{"compound": "H/Si(001)-(2×1), H-covered everywhere but the reaction site", "system": "reaction Si3H8(g) → Si2H5* + SiH3* (dissociative adsorption) at the two atoms of one dimer (bare Si and bare Si), surface cell area 2.36 nm²", "method": "transition-state theory on HSE06-D3(BJ)//r²SCAN+rVV10 with a ωB97M-V cluster correction", "remark": "r2SCAN+rVV10 missed its lab check on barriers; a lower path may exist", "log10 r (r in s⁻¹ per free site), from the gas phase at 1 Torr and 400 °C": -0.1, "log10 r (r in s⁻¹ per free site), from the gas phase at 1 Torr and 600 °C": 0.2, "log10 r (r in s⁻¹ per free site), from the gas phase at 1 Torr and 800 °C": 0.4, "log10 r (r in s⁻¹ per free site), from the gas phase at 1 Torr and 1000 °C": 0.5, "log10 k_ads→TS (k in s⁻¹) at 400 °C": 7.2, "log10 k_ads→TS (k in s⁻¹) at 600 °C": 8.5}
{"compound": "amorphous SiO2 slab with an areal density of 4.1 OH per nm²", "system": "etch step (*O)SiF3 + HF(g) → *OH + SiF4(g) (HF breaking the last Si-O back bond, with a neighbouring group of the surface as the proton's relay; once the site has reacted with 2 HF), initial first coordination shell of one Si: F at 1.56, 1.57, 1.57 Å and O at 1.60 Å, in-plane cell area 1.45 nm²", "method": "transition-state theory on ωB97M-V//r²SCAN+rVV10 with a CCSD(T) cluster correction", "remark": "r2SCAN+rVV10 missed its lab check on barriers; a lower path may exist; one patch of a glass that a learned potential made; one site of one small amorphous model; the surface is metastable, as it has a lower form", "log10 r (r in s⁻¹ per free site) from the gas phase at 1 Torr, 25 °C": -5.7, "log10 r (r in s⁻¹ per free site) from the gas phase at 1 Torr, 250 °C": -2.7, "log10 r (r in s⁻¹ per free site) from the gas phase at 1 Torr, 600 °C": -1.0, "log10 k_ads→TS (s⁻¹) at 25 °C, adsorbed state as reactant": -4.4, "log10 k_ads→TS (s⁻¹) at 250 °C, adsorbed state as reactant": 2.3, "log10 k_ads→TS (s⁻¹) at 600 °C, adsorbed state as reactant": 5.9}